Computed values

InSc₆YN₈ (C2/m, no. 12) was studied in PBEsol, where its electron effective mass equals 0.25 m_e.
Within PBEsol, 15R-SiC (-0.75% biaxial strain in the (0001) plane) is found to have an electron effective mass of 0.35 m_e. Experimentally, unstrained SiC (15R, R3m) has an electron mass of 1 m_e.
Within LDA, ordered AlAs₀.₅Sb₀.₅ (P4̄m2, no. 115) is found to have an electron effective mass of 0.14 m_e.
inverse spinel Ga₂MgO₄ (Imma, no. 74) (-2.4% uniaxial strain along [010]) was studied in r2SCAN, where its electron effective mass equals 0.28 m_e.
Within rVV10, GeBi₂Sb₂Te₇ (P3m1, no. 156) (remark: doubtful: the gap is so narrow that the bands may be inverted) is found to have an electron effective mass of 0.11 m_e.
Within PBEsol, ordered Mg₀.₄Zn₀.₆O (Imm2, no. 44) (-0.5% biaxial strain in the (010) plane) is found to have an electron effective mass of 0.24 m_e.
Pb2ZrTiO6 (P4/mmm) (at 9 GPa) was studied in LDA (remark: doubtful), where its electron effective mass equals 0.67 m_e.
Within PBE, Zr2Si3C5 (R3m) is found to have an electron effective mass of 0.45 m_e.